DFT results

At the r2SCAN level, VCr2 (Fd-3m, cubic) shows a unit-cell edge length a of 6.650 Å, a density ρ of 6.999 g/cc, an average nearest-neighbor distance of 2.486 Å and an avg. distance from V to its 16 NNs of 2.788 Å.